Calculated properties

## W (space group Im3̄m, No. 229), ordered alloy with Ir on 1 of 16 W sites, charge-neutral W₁₅Ir cell with Pm-3m symmetry, uniaxial tensile loading along [100], all other stress components relaxed to zero
r²SCAN results
length of the most stretched W–W bond at 12.5% tensile strain: 3.622 angstrom
length of the most stretched W–W bond at 15% tensile strain: 3.684 angstrom